Simulation summary

r2SCAN on HSE06 geometries run on HfZrO4 (space group Pc), Si on Hf's site next to Sr on Hf's site, polar orthorhombic phase, Hf and Zr in alternate (001) planes, charge -1, spin 1/2, about C1 symmetry (remark: this charge is never the stable one) finished: N↑ − N↓ summed over all Hf atoms = -0.01 electrons, N↑ − N↓ summed over all O atoms = 1.01 electrons, N↑ − N↓ summed over all Si atoms = 0.00 electrons, N↑ − N↓ summed over all Sr atoms = 0.01 electrons, N↑ − N↓ summed over all Zr atoms = -0.01 electrons
r2SCAN on HSE06 geometries run on monoclinic HfO2 (space group P21/c, No. 14), lutetium–tin complex (Lu_Hf–Sn_Hf), charge +1, spin 1, about C1 symmetry finished: N↑ − N↓ summed over all Hf atoms = -0.07 electrons, N↑ − N↓ summed over all Lu atoms = 0.02 electrons, N↑ − N↓ summed over all O atoms = 2.05 electrons, N↑ − N↓ summed over all Sn atoms = -0.01 electrons